Calculated properties

SrRhSb (space group Pnma) was studied in r2SCAN meta-GGA, where its interband ε2 (0.5 eV) equals 62, its interband ε2 (0.75 eV) equals 39, its interband ε2 (1 eV) equals 26, its interband ε2 (1.25 eV) equals 14, its interband ε2 (1.5 eV) equals 8.6 and its interband ε2 (2 eV) equals 6.6.